DFT results

Crystal	Symmetry	Case	Theory	Calculated band gap [eV]
AlBN2	P-4m2	-3.6% biaxial strain in the (001) plane	LDA	2.89
GeSi₂O₆	C222	-	PBE+D3(BJ)	4.68
Mo₃ReS₅Se₃	Cm	(100) plane strained biaxially by +1.2%	GFN1-xTB (tight binding)	0.00
PtPd₃Si₄	R3	in the PtNi₃Si₄ lattice	r²SCAN+rVV10	0.00